Calculated properties

In2Ga2SbBi3 in Pm
functional: revTPSS
remark: doubtful: the k-mesh, or the interpolation on it, may be too coarse
DOS within ~0.2 eV of E_F: 0.248 states/eV per atom